Q: What does HSE06 give for Cd$_5$ZnSSe$_5$ (R3) ((0001) in-plane biaxial strain of +1%, no out-of-plane cell relaxation) (remark: without LO-TO splitting)?
A: The highest optical phonon frequency at Γ is 260 1/cm.

Q: What does PBEsol give for RbBiSTe (R3m) (remark: without LO-TO splitting)?
A: The highest optical phonon frequency at Γ is 205 1/cm.

Task: estimate the LDA result for VIr$_2$Zn (P4/mmm) (remark: without LO-TO splitting).
Answer: highest optical phonon frequency at Γ 306 1/cm

Task: estimate the r²SCAN result for Sr2SnO2SeS (Cm) (+1% biaxial strain in the (100) plane) (remark: without LO-TO splitting).
Answer: highest optical phonon frequency at Γ 598 1/cm

Task: estimate the PBEsol result for Ba$_3$GeO (Pm-3m) (remark: without LO-TO splitting).
Answer: highest optical phonon frequency at Γ 192 1/cm

Task: estimate the PBEsol result for TiCr$_5$ (C2/m) ((010) in-plane biaxial strain of -2.4%, no out-of-plane cell relaxation) (remark: without LO-TO splitting).
Answer: highest optical phonon frequency at Γ 391 1/cm

Q: What does SOGGA give for In$_3$GaAsSb$_3$ (Pm) (remark: without LO-TO splitting)?
A: The highest optical phonon frequency at Γ is 213 1/cm.

Task: estimate the MACE-MPA-0 (machine-learned potential) result for ScInCdSe$_3$ (Cmcm) (remark: without LO-TO splitting).
Answer: highest optical phonon frequency at Γ 228 1/cm